DFT results

formula  case  functional  remark  initial-state part of the C 1s shift (relative to C bonded to H, C and 2 Co in gaseous CCTBA) [eV]
bare AlN(10-10)  C atom (in C12H10Co2O6; bonded to H, 2 C and 2 Co) of reacted dicobalt hexacarbonyl tert-butylacetylene (rearranged), coverage 0.59 per nm²  r2SCAN ΔSCF on r2SCAN+rVV10 geometries  not checked against measurements; other products may be lower  0.92